Calculated properties

Calculations on Ge1 In1 N2 Zr4 (112̄0) (P6̄m2, hexagonal) (6.5 Å film) with DFT (PBEsol) yield a surface energy of 1.84 J/m^2.
Calculations on Au2 U1 (101̄0) (P6/mmm, hexagonal) (16.6 Å film) with GAM (remark: not the ground state; doubtful: it includes the strain energy of another functional's geometry) yield a surface energy of 0.80 J/m^2.
Calculations on the (001) surface of TiCoP (Pnma) (13.5 Å film) with DFT (PBEsol) yield a surface energy of 3.01 J/m^2.
Calculations on the (110) surface of NbRhCoGa (F-43m) (10.7 Å film) with BEEF-vdW (remark: doubtful: it includes the strain energy of another functional's geometry) yield a surface energy of 1.78 J/m^2.
Calculations on the (001) surface of Ag2Al (C2/c) (6.9 Å film) with DFT (PBEsol) yield a surface energy of 1.00 J/m^2.
With DFT-LDA, we obtain for In5 N1 P4 (112̄0) (R3m, rhombohedral) (8.1 Å film) (remark: doubtful: it includes the strain energy of another functional's geometry) a surface energy of 0.66 J/m^2.
With HSE06 hybrid DFT, we obtain for Be1 Cl3 Tl1 (110) (C2/m, monoclinic) (13.5 Å film) a surface energy of 0.08 J/m^2.
Calculations on Ge1 N2 Sr6 (010) (C2/m, monoclinic) (5.3 Å film) with r2SCAN meta-GGA yield a surface energy of 0.37 J/m^2.
Calculations on Ga4 Y1 (100) (Imma, orthorhombic) (4.4 Å film) with PET-OMat-S (machine-learned potential) yield a surface energy of 0.81 J/m^2.
Calculations on Ni1 Pd1 Sn1 Zr1 (110) (F4̄3m, cubic) (4.5 Å film) with r2SCAN meta-GGA yield a surface energy of 1.41 J/m^2.
Calculations on Fe2 Pd3 Pt4 (100) (C2/m, monoclinic) (8.2 Å film) with EAM (force field) yield a surface energy of 2.36 J/m^2.
With r2SCAN meta-GGA, we obtain for the (010) surface of Zr3Zn4In2 (C2/m) (4.4 Å film) a surface energy of 1.37 J/m^2.